SrPdF6 in R-3m, #166 by r²SCAN => heat of formation -2.57 eV per atom
Y2ScAu2 in P4/mbm, #127 by PBEsol => heat of formation -0.70 eV per atom
Cd4Zn4Se7Te in P3m1 by r²SCAN => heat of formation -0.73 eV per atom
Ag2AsSe3 in Imm2, #44 by PET-MAD-S 1.6 (machine-learned potential) => heat of formation -0.13 eV per atom